Computed values

In2O6SnZn (space group R-3) was studied in SevenNet-l3i5 (machine-learned potential), where its formation energy per atom equals -1.47 eV/atom.